Simulation summary

G0W0@ωB97X-D3(BJ)//ωB97X-D3(BJ) gives gaseous GaCl2(NC4H8) (name: dichloro(pyrrolidino)gallium) (remark: not checked against measurements) a binding energy of occupied level 20, counted from the highest, with levels of like energy grouped of 24.5 eV, a binding energy of occupied level 21, counted from the highest, with levels of like energy grouped of 25.0 eV, a binding energy of occupied level 22, counted from the highest, with levels of like energy grouped of 27.1 eV, a binding energy of occupied level 23, counted from the highest, with levels of like energy grouped of 27.3 eV, a binding energy of occupied level 24, counted from the highest, with levels of like energy grouped of 27.3 eV and a binding energy of occupied level 25, counted from the highest, with levels of like energy grouped of 28.5 eV.
G0W0@ωB97X-D3(BJ)//ωB97X-D3(BJ) gives gaseous Sn(OH)(Me-amd) (name: (N,N'-dimethylacetamidinato)(hydroxo)tin) (remark: not checked against measurements) a binding energy of occupied level 20, counted from the highest, with levels of like energy grouped of 24.0 eV, a binding energy of occupied level 21, counted from the highest, with levels of like energy grouped of 26.7 eV, a binding energy of occupied level 22, counted from the highest, with levels of like energy grouped of 28.8 eV and a binding energy of occupied level 23, counted from the highest, with levels of like energy grouped of 29.4 eV.
G0W0@ωB97X-D3(BJ)//ωB97X-D3(BJ) gives gaseous Te(NH2)(NEt2) (name: amido(diethylamido)tellurium) (remark: not checked against measurements) a binding energy of occupied level 20, counted from the highest, with levels of like energy grouped of 27.6 eV.